Simulation summary

Within r²SCAN on HSE06 geometries, a Cu interstitial adjacent to a La substitutional on Al in corundum (aluminum(III) oxide) (charge 0, spin 1/2, about C1 symmetry, nucleus: Al with 6 O at 1.77 to 2.11 Å, 4.08 Å from the atom with the most spin) (remark: this charge is never the stable one) is found to have a quadrupole coupling eQVzz/h of ²⁷Al of -14.9 MHz and a net spin on the atom (in its Voronoi cell) of 0.006 electrons.
Within r²SCAN on HSE06 geometries, a Zr substitutional on Al adjacent to a Hf substitutional on Al in AlN (aluminium nitride) (charge -1, spin 1/2, about Cs symmetry, nucleus: Al with 4 N at 1.80 to 1.92 Å, 3.22 Å from the atom with the most spin, mean of 2 alike) is found to have a quadrupole coupling eQVzz/h of ²⁷Al of -4.78 MHz and a net spin on the atom (in its Voronoi cell) of 0.005 electrons.